## TiN (100), bare, reaction [C6H6N]* + Ru(cymene)(chd) → [C6H6N]Ru(cymene)* + chd (Ru(cymene)(chd) = (1,3-cyclohexadiene)(p-cymene)ruthenium) at a full inhibitor layer of aniline (bound by aniline → C6H6N* + ½ H2; 4.5 per nm²), supercell area of 1.78 nm²
optB88-vdW//r2SCAN+rVV10 results
remark: not checked against measurements; from a constrained structure, not a true saddle
saddle-point energy relative to the isolated reactants: 5.58 eV
activation barrier from the adsorbed state: 6.40 eV

## OH-terminated amorphous Al$_{2}$O$_{3}$ (7.2 OH nm⁻²), reaction [C6H6N]* + ZnEt2 → Et* + [C6H6N]ZnEt (ZnEt2 = diethylzinc) at a full inhibitor layer of aniline (bound by aniline + OH* → C6H6N* + H2O; 4.5 per nm²), supercell area of 1.11 nm²
ωB97M-V//r2SCAN+rVV10 results
remark: not checked against measurements; a higher saddle may lie on the way; one patch of a glass that a learned potential made; the slab has a lower form
saddle-point energy relative to the isolated reactants: 1.82 eV
activation barrier from the adsorbed state: 2.36 eV